ScNi$_6$Ge$_6$ [P6/mmm, no. 191] | DFT-r2SCAN | formation energy from the elements: -0.36 eV/atom
Ag$_3$Zn$_4$Ga [P4/mmm, no. 123] | DFT-r2SCAN | formation energy from the elements: 0.02 eV/atom